β-Si3N4(0001) with 6.0 NH2 and 6.0 NH per nm², etch step (*N)SnF3 + HF(g) → *NH + SnF4(g) (HF breaking the last Sn-N back bond; once the site has reacted with 2 HF; Sn in place of the reacting Si atom; the site also has a dative bond to *NH; the site also has a dative bond to *NH2), 1.50 nm² cell
functional: HSE06-D3(BJ)//r²SCAN+rVV10
remark: not checked against measurements
E_ads of the reactant (negative if bound): -0.71 eV
energy of the separated products relative to the separated reactants: 1.47 eV
energy of reaction for the most favourable site examined, with reactants and products at infinite separation: 1.33 eV
adsorbed product complex energy with respect to the isolated reactants: -1.18 eV
desorption energy E_des of the volatile product: 2.64 eV

hydroxylated (0001) surface of α-Al₂O₃ with a bridging OH density of 15.3 nm⁻², reaction O-H* + HfI4 → O-HfI3* + HI (first ligand exchange), A = 1.37 nm² per surface cell
functional: r²SCAN+rVV10
remark: not checked against measurements; a more strongly bound state lies off this path
reactant adsorption energy (negative if bound): -2.25 eV

Ge(111) with one Cl on each top Ge atom, etch step (*Ge)3GeCl + HCl(g) → (*Ge)2GeCl2 + *GeH (HCl breaking the Ge-Ge back bond), surface area of 1.25 nm² per cell
functional: ωB97M-V//r²SCAN+rVV10
remark: not checked against measurements
reactant adsorption energy before reaction (negative means binding): -0.15 eV
reaction energy ΔE_r from the isolated reactants to the product: 1.09 eV

Si(100)-(2×1):Cl with one Cl per dimer atom, etch step (*Si)2(*SiCl)SnCl + HCl(g) → (*Si)2SnCl2 + *SiHCl (HCl breaking the Sn-Si dimer bond; Sn in place of the reacting Si atom), simulation cell of 1.18 nm²
functional: r²SCAN+rVV10
remark: not checked against measurements
E_ads of the reactant (negative if bound): -0.20 eV
energy of the product state with respect to the non-interacting reactants: 0.10 eV

H-covered 4H-SiC(11-20), reaction NH2(g) + H* → NH3(g) (abstraction by a radical) at a surface Si atom, A = 1.07 nm² per surface cell
functional: ωB97M-V//r²SCAN+rVV10 with a CCSD(T) cluster correction
remark: not checked against measurements
reactant adsorption energy (negative if bound): -0.15 eV
overall reaction energy, from separated reactants to separated products: -0.84 eV
product-complex energy relative to the separated reactants (products adsorbed, not yet desorbed): -1.06 eV
energy of desorption of the gaseous product: 0.22 eV

hydroxylated α-cristobalite SiO₂(101) with 4.9 single silanols per nm², etch step (*O)3SiF + H2O(g) → (*O)2SiF(OH) + *OH (H2O breaking the Si-O back bond), surface area of 1.63 nm² per cell
functional: ωB97M-V//r²SCAN+rVV10
remark: not checked against measurements
reactant adsorption energy before reaction (negative means binding): -0.63 eV
reaction energy ΔE_r from the isolated reactants to the product: 0.45 eV
ΔE_rxn (separated reactants → product, most favourable site found): -0.15 eV

clean silicon (001) surface with a 2×1 reconstruction, reaction SiH4(g) → SiH3* + H* (dissociative adsorption; SiH3 goes to the Si atom and H to the Ga atom) at the two atoms of one dimer (bare Si and bare Ga), A = 2.36 nm² per surface cell
functional: r²SCAN+rVV10
remark: not checked against measurements
reactant adsorption energy (negative if bound): -0.44 eV
overall reaction energy, from the separated reactants to the product: -1.31 eV

unpassivated Cu(111) surface, reaction EtSH → SEt* + H* (dissociative adsorption), A = 0.88 nm² per surface cell
functional: r²SCAN+rVV10
remark: not checked against measurements
reactant adsorption energy (negative if bound): -0.92 eV
overall reaction energy, from the separated reactants to the product: -1.58 eV
reaction energy ΔE, separated reactants → product, at the most favorable site found: -1.72 eV

hydroxylated monoclinic ZrO2(-111), with 4.5 bridging OH per nm², reaction O-H* + AlMe2Cl → O-AlMeCl* + CH4 (first ligand exchange), 1.33 nm² cell
functional: r²SCAN+rVV10
remark: not checked against measurements
reactant adsorption energy (negative if bound): -2.60 eV
overall reaction energy, from separated reactants to separated products: -3.53 eV
product-complex energy relative to the separated reactants (products adsorbed, not yet desorbed): -3.64 eV
energy of desorption of the gaseous product: 0.12 eV

β-ZrF₄(100) decorated with a single ZrF₄ unit, ligand transfer F* + Hhfac → hfac* + HF, which hands hfac to the added Zr atom (originally bonded to 6 F), surface area of 1.54 nm² per cell
functional: ωB97M-V//r²SCAN+rVV10
remark: not checked against measurements
reactant adsorption energy before reaction (negative means binding): -1.13 eV
net reaction energy including product desorption, relative to the separated reactants: -0.59 eV
final-state energy before desorption, relative to the separated reactants: -0.21 eV

clean Si(001)-2×1, with one Ge atom just under the site, reaction SiH4(g) → SiH3* + H* (dissociative adsorption) at the two atoms of one dimer (bare Si and bare Si), 2.36 nm² cell
functional: rev-vdW-DF2//r²SCAN+rVV10
remark: not checked against measurements
reactant adsorption energy (negative if bound): -0.37 eV
overall reaction energy, from the separated reactants to the product: -2.04 eV

mixed-dimer (2×4) reconstruction of clean GaP(001), reaction PH3(g) → PH2* + H* (dissociative adsorption; PH2 goes to the Ga atom and H to the P atom) at the two atoms of one dimer (bare Ga and bare P), A = 2.36 nm² per surface cell
functional: ωB97M-V//r²SCAN+rVV10
remark: not checked against measurements
reactant adsorption energy (negative if bound): -0.64 eV
overall reaction energy, from the separated reactants to the product: -0.93 eV

Mo(110), with half a layer of O in threefold hollows (2×1), etch step *Mo + *OH + HCl(g) → *Mo-Cl + H2O(g) (HCl turning OH into H2O; once the site has reacted with 1 HCl), surface area of 1.12 nm² per cell
functional: RPBE//r²SCAN+rVV10
remark: not checked against measurements
reactant adsorption energy before reaction (negative means binding): -0.08 eV
net reaction energy including product desorption, relative to the separated reactants: -0.34 eV
energy of reaction at the most favorable site found, from isolated reactants to desorbed products: -0.63 eV
final-state energy before desorption, relative to the separated reactants: -0.52 eV

hydroxylated hexagonal La2O3(0001), with 10.0 OH per nm², reaction O-Hf(NEtMe)3* + H2O → O-Hf(NEtMe)2(OH)* + HNEtMe (co-reactant's ligand exchange; following O-H* + Hf(NEtMe)4 → O-Hf(NEtMe)3* + HNEtMe; the grafted Hf is bonded to one O and one OH of the surface), 1.20 nm² cell
functional: HSE06-D3(BJ)//r²SCAN+rVV10
remark: not checked against measurements
reactant adsorption energy (negative if bound): -0.84 eV
overall reaction energy, from separated reactants to separated products: -0.43 eV
product-complex energy relative to the separated reactants (products adsorbed, not yet desorbed): -1.05 eV
energy of desorption of the gaseous product: 0.61 eV

clean α-MoO₃(010) surface, ligand transfer O* + SOCl2 → O-SOCl* + Cl*, which hands Cl to a top Mo atom (originally bonded to 6 O), surface area of 1.29 nm² per cell
functional: RPBE//r²SCAN+rVV10
remark: not checked against measurements; the slab may be too thin
reactant adsorption energy before reaction (negative means binding): 0.24 eV
reaction energy ΔE_r from the isolated reactants to the product: 2.49 eV

hydroxylated m-HfO₂(-111) with 2.3 terminal and 2.3 bridging OH groups per nm², reaction O-SiMe2(NMe2)* + H2O → O-SiMe2(OH)* + HNMe2 (co-reactant's ligand exchange; following O-H* + SiMe2(NMe2)2 → O-SiMe2(NMe2)* + HNMe2; the grafted Si is bonded to one O of the surface), A = 1.31 nm² per surface cell
functional: ωB97M-V//r²SCAN+rVV10
remark: not checked against measurements
reactant adsorption energy (negative if bound): -1.26 eV
overall reaction energy, from separated reactants to separated products: 0.54 eV
energy of reaction from isolated reactants to isolated products, at the best site identified: -0.54 eV
product-complex energy relative to the separated reactants (products adsorbed, not yet desorbed): -1.05 eV
energy of desorption of the gaseous product: 1.59 eV